First-principles data

We ran HSE06 on interstitial H near the interface of amorphous Al2O3 on β-Ga2O3(-201) (1.2 Å into the amorphous Al2O3 from interface 2, bonded to 1 O at charge +1, bonded to 1 Ga at charge -1) (remark: one site in one model; a metastable level; this method missed its lab check) and found that its Fermi-level position of the 0/-1 charge-state crossover above the β-Ga2O3 VBM is 2.21 eV, its transition level below conduction band of β-Ga2O3 (0/-1) is 1.98 eV, its 0/-1 CTL referenced to the VBM of amorphous Al2O3 is 1.50 eV and its E_C − E_t (0/-1, a-Al2O3) is 3.94 eV.